Calculated properties

Calculations on Rb2Ag2ThSe4 (space group C2/m) with HSE06 yield a theoretical minimum direct band gap of 1.91 eV, a theoretical band-gap energy (incl. SOC) of 1.89 eV and a theoretical lowest direct energy gap with spin–orbit effects of 1.89 eV.
With HSE06, we obtain for C12H19CuN5O2S (space group P-1) a theoretical minimum direct band gap of 2.98 eV.
With r²SCAN, we obtain for AgVS2 (space group C2/m) a theoretical minimum direct band gap of 0.47 eV.
Calculations on SrCr2(SeO3)4 (space group P2/m) with HSE06 yield a theoretical minimum direct band gap of 4.76 eV.
Calculations on Na2YGaCl6 (space group R3) with HSE06 yield a theoretical minimum direct band gap of 4.97 eV and a theoretical band-gap energy (incl. SOC) of 4.83 eV.
Calculations on ZnInAlS4 (space group I-4) with HSE06 yield a theoretical minimum direct band gap of 3.17 eV and a theoretical band-gap energy (incl. SOC) of 3.15 eV.
Calculations on PaSbS4 (space group C2/m) with HSE06 yield a theoretical minimum direct band gap of 2.13 eV, a theoretical band-gap energy (incl. SOC) of 1.78 eV and a theoretical lowest direct energy gap with spin–orbit effects of 1.92 eV.
Calculations on Na3H2I (space group Immm) with HSE06 yield a theoretical minimum direct band gap of 4.98 eV, a theoretical band-gap energy (incl. SOC) of 4.60 eV and a theoretical lowest direct energy gap with spin–orbit effects of 4.97 eV.
With r²SCAN+rVV10, we obtain for HgAl2Te3S (space group P1) a theoretical minimum direct band gap of 1.64 eV and a theoretical band-gap energy (incl. SOC) of 1.43 eV.
With HSE06, we obtain for RbPb2PuCl8 (space group Pmmm) a theoretical minimum direct band gap of 3.49 eV.
With r²SCAN+rVV10, we obtain for CdIn2F4 (space group I4/mmm) a theoretical minimum direct band gap of 1.41 eV.
With HSE06, we obtain for C17H15ClO2 (space group P21) a theoretical minimum direct band gap of 2.72 eV and a theoretical band-gap energy (incl. SOC) of 2.72 eV.
Calculations on Rb3CuF6 (space group I4/m) with HSE06 yield a theoretical minimum direct band gap of 4.33 eV.
With r²SCAN, we obtain for Na2EuSiO4 (space group I-42m) a theoretical minimum direct band gap of 0.76 eV.
With HSE06, we obtain for Cs3Na3PbBr8 (space group R-3m) a theoretical minimum direct band gap of 4.79 eV, a theoretical band-gap energy (incl. SOC) of 3.92 eV and a theoretical lowest direct energy gap with spin–orbit effects of 4.17 eV.
With GW (G₀W₀@r²SCAN), we obtain for V2WO8 (space group Cm) a theoretical minimum direct band gap of 3.07 eV, a Z_VBM of 0.71, a quasiparticle weight at the conduction band minimum of 0.74, a theoretical band-gap energy (incl. SOC) of 2.72 eV and a theoretical lowest direct energy gap with spin–orbit effects of 3.07 eV.
Calculations on FrAs4O6Cl (space group P6/mmm) with HSE06 yield a theoretical minimum direct band gap of 4.83 eV, a theoretical band-gap energy (incl. SOC) of 4.70 eV and a theoretical lowest direct energy gap with spin–orbit effects of 4.82 eV.
Calculations on Lu2MgS4 (space group Fd-3m) with GW (G₀W₀@r²SCAN) yield a theoretical minimum direct band gap of 3.69 eV, a Z_VBM of 0.78, a quasiparticle weight at the conduction band minimum of 0.81, a theoretical band-gap energy (incl. SOC) of 3.65 eV and a theoretical lowest direct energy gap with spin–orbit effects of 3.65 eV.
With HSE06, we obtain for Mg3MoN3 (space group Cmcm) a theoretical minimum direct band gap of 0.59 eV.
With r²SCAN, we obtain for KRuIO6 (space group P312) a theoretical minimum direct band gap of 0.57 eV and a theoretical band-gap energy (incl. SOC) of 0.52 eV.
With HSE06, we obtain for MgInAlO4 (space group P4122) a theoretical minimum direct band gap of 4.55 eV and a theoretical band-gap energy (incl. SOC) of 4.55 eV.
Calculations on CaCr2F12 (space group P-1) with HSE06 yield a theoretical minimum direct band gap of 2.86 eV.
With HSE06, we obtain for BaFe2Nb4O14 (space group P-1) a theoretical minimum direct band gap of 4.02 eV.
Calculations on Tl2BiU3O12 (space group R-3m) with r²SCAN yield a theoretical minimum direct band gap of 1.26 eV and a theoretical band-gap energy (incl. SOC) of 0.22 eV.
With r²SCAN+U+rVV10, we obtain for Tl2NiCl8 (space group C2/m) a theoretical minimum direct band gap of 2.20 eV and a theoretical band-gap energy (incl. SOC) of 2.22 eV.
With HSE06, we obtain for Rb2Sn3Cl8 (space group C2/m) a theoretical minimum direct band gap of 3.72 eV, a theoretical band-gap energy (incl. SOC) of 3.58 eV and a theoretical lowest direct energy gap with spin–orbit effects of 3.67 eV.
With HSE06, we obtain for YMnInTe3 (space group Cmcm) a theoretical minimum direct band gap of 1.56 eV and a theoretical band-gap energy (incl. SOC) of 1.41 eV.
Calculations on FrTl5Cl6 (space group C2/m) with r²SCAN+rVV10 yield a theoretical minimum direct band gap of 3.19 eV, a theoretical band-gap energy (incl. SOC) of 2.88 eV and a theoretical lowest direct energy gap with spin–orbit effects of 2.95 eV.
With HSE06, we obtain for Pb(HF2)2 (space group Fddd) a theoretical minimum direct band gap of 6.86 eV, a theoretical band-gap energy (incl. SOC) of 6.10 eV and a theoretical lowest direct energy gap with spin–orbit effects of 6.20 eV.
With HSE06, we obtain for K3(AsF6)Cl2 (space group C2/m) a theoretical minimum direct band gap of 5.01 eV and a theoretical band-gap energy (incl. SOC) of 5.01 eV.
Calculations on NaYbNiWO6 (space group P21) with HSE06 yield a theoretical minimum direct band gap of 4.23 eV.
With HSE06, we obtain for Cs2Tb6N2Te7 (space group C2/m) (remark: 4f levels left out) a theoretical minimum direct band gap of 1.50 eV, a theoretical band-gap energy (incl. SOC) of 1.23 eV and a theoretical lowest direct energy gap with spin–orbit effects of 1.36 eV.